Simulation summary

Task: estimate the PBEsol on HSE06 geometries result for a substitutional Os impurity at the Ti site in antiferrodistortive SrTiO$_{3}$ (charge +3, spin 1/2, about C1 symmetry, nucleus: Ti with 6 O at 1.86 to 2.11 Å, 4.0 Å from the atom with the most spin, mean of 2 alike) (remark: some of the distortion may be the host's own).
Answer: spin density integrated over the atom's Voronoi cell 0.006 electrons

Q: What does DD-PBE0 on r2SCAN geometries give for an interstitial Co atom in sp²-bonded a-BN (net charge 0, mean of per-cell minimum-energy sites) (remark: not checked against measurements; the glass is a bond-switching model; the glass settled further in some cells; charge or spin leaves the guest in some cells; an electronic state is unsure)?
A: The E$_{sol}$ (ref. free Co atom) is -2.07 eV.